Simulation summary

WTaC2 (space group P4/mmm, no. 123), (001) in-plane biaxial strain of -1.2%; PBE (remark: doubtful); strain-induced change in total energy 8.899 meV/atom
RbC8 (space group Fddd), -2.25% uniaxial strain along [010], other dimensions held; PET-OMAD-S (machine-learned potential); strain-induced change in total energy 12.77 meV/atom; uniaxial stress σ (positive in tension) -13.82 GPa
orthorhombic Mn2Ca3O7 (space group Cmc2_1, no. 36), +1.5% strain applied along the [001] axis; PET-OMat-S (machine-learned potential); strain-induced change in total energy 1.181 meV/atom; uniaxial stress σ (positive in tension) 2.163 GPa
Ti5NbC3N3 (space group Cm), -2.4% uniaxial strain along [100], other dimensions held; PET-OMat-S (machine-learned potential); strain-induced change in total energy 8.610 meV/atom; uniaxial stress σ (positive in tension) -11.49 GPa
Sn3C2Ge (space group I-4m2, no. 119), ε = +1.5% along [110], all other strain components zero; PBEsol; strain-induced change in total energy 1.991 meV/atom; uniaxial stress σ (positive in tension) 2.168 GPa
Mo2S3Se (space group P3m1, no. 156), ε = +3% along [1-100], all other strain components zero; rev-vdW-DF2; strain-induced change in total energy 10.23 meV/atom; uniaxial stress σ (positive in tension) 5.663 GPa
L10 RhTi, (001) in-plane biaxial strain of +2.4%; r2SCAN (remark: doubtful); strain-induced change in total energy 7.948 meV/atom
W2SSe2Te (space group Cm), +3.6% shear strain between [001] and [010]; r2SCAN+D3(BJ); strain-induced change in total energy 6.588 meV/atom; shear stress 2.756 GPa